When NbTiN2 (space group P4/mmm) is calculated with r2SCAN, the difference in reflectivity between polarization directions at a wavelength of 633 nm is 1 points and the CIELAB a* − b* is -13.9.